crystal & case & functional & remark & result \\
\hline
reaction Mo((CH3)3CN)2(N(CH3)2)2* + H* → Mo((CH3)3CN)2(N(CH3)2)* + HN(CH3)2* on Mo(111) & - & harmonic transition-state theory on r2SCAN+rVV10//rev-vdW-DF2 & the same calculation in rev-vdW-DF2 missed its lab check on barriers; only an estimate, as no saddle converged & log10 of the forward reaction rate per site in s⁻¹ at unit coverages and 200 °C 13.0; log10 of the forward reaction rate per site in s⁻¹ at unit coverages and 300 °C 13.1; log10 of the forward reaction rate per site in s⁻¹ at unit coverages and 400 °C 13.1; log10 of the site-normalized backward rate constant in s⁻¹ at unit coverages, 300 °C 3.6 \\
elementary step CH2CO* + * → CH2C* + O* on Ru(0001) & - & harmonic transition-state theory on rev-vdW-DF2 & this method missed its lab check on barriers & log₁₀ of the forward rate constant kf (s⁻¹) at 200 °C 2.7; log₁₀ of the forward rate constant kf (s⁻¹) at 300 °C 4.5; log₁₀ of the forward rate constant kf (s⁻¹) at 400 °C 5.8; log10 of the site-normalized backward rate constant in s⁻¹ at unit coverages, 300 °C -5.0; log10 of the reactive sticking coefficient at 300 °C 0.0 \\
reaction N2H4* → 2 NH2* on Ir(111) precovered with 1.2 (MeCp) per nm² & periodic surface cell of 1.61 square nanometres & harmonic transition-state theory on rev-vdW-DF2 & this method missed its lab check on clean surfaces' barriers & log₁₀ of the forward rate constant kf (s⁻¹) at 200 °C 9.7; log₁₀ of the forward rate constant kf (s⁻¹) at 300 °C 10.1; log₁₀ of the forward rate constant kf (s⁻¹) at 400 °C 10.4; log10 of the site-normalized backward rate constant in s⁻¹ at unit coverages, 300 °C 1.3 \\
the reaction AlH(CH3)2* + RuCl4* → AlH(CH3)2Cl* + RuCl3* on Al-terminated RuAl(100) & - & harmonic transition-state theory on r2SCAN+rVV10//rev-vdW-DF2 & the same calculation in rev-vdW-DF2 missed its lab check on barriers & log10 of the forward reaction rate per site in s⁻¹ at unit coverages and 200 °C 7.1; log10 of the forward reaction rate per site in s⁻¹ at unit coverages and 300 °C 8.1; log10 of the forward reaction rate per site in s⁻¹ at unit coverages and 400 °C 8.8 \\
the reaction Rh(CH2CHCHCH2)* + O* → Rh(CH2CHCCH2)* + OH* on Rh(111) & - & harmonic transition-state theory on r2SCAN+rVV10//rev-vdW-DF2 & the same calculation in rev-vdW-DF2 missed its lab check on barriers; the slab's lower magnetic state isn't used & log10 of the forward reaction rate per site in s⁻¹ at unit coverages and 200 °C -0.4; log10 of the forward reaction rate per site in s⁻¹ at unit coverages and 300 °C 1.9; log10 of the forward reaction rate per site in s⁻¹ at unit coverages and 400 °C 3.6; log10 of the site-normalized backward rate constant in s⁻¹ at unit coverages, 300 °C 2.2 \\
formation of Mo(NH2)Cl4* and H* from Mo(NH3)Cl4* on the Mo/N-terminated β-Mo2N(001) slab & - & harmonic transition-state theory on RPBE//rev-vdW-DF2 & - & log₁₀ of the forward rate constant kf (s⁻¹) at 200 °C -0.4; log₁₀ of the forward rate constant kf (s⁻¹) at 300 °C 1.8; log₁₀ of the forward rate constant kf (s⁻¹) at 400 °C 3.4; log10 of the site-normalized backward rate constant in s⁻¹ at unit coverages, 300 °C 0.4 \\
reaction SiH3SiHSiH3* → SiH3SiH* + SiH3* on Mo/Si-terminated tetragonal MoSi2(110) & - & harmonic transition-state theory on optB88-vdW//rev-vdW-DF2 & the same calculation in rev-vdW-DF2 missed its lab check on barriers; an adsorbate has partly split & log₁₀ of the forward rate constant kf (s⁻¹) at 200 °C 8.1; log₁₀ of the forward rate constant kf (s⁻¹) at 300 °C 9.0; log₁₀ of the forward rate constant kf (s⁻¹) at 400 °C 9.6 \\